First-principles data

Task: estimate the rev-vdW-DF2 result for CSe₂ (carbon diselenide) (Pa-3, #205) (at 6 GPa).
Answer: average electron effective mass 1.36 mₑ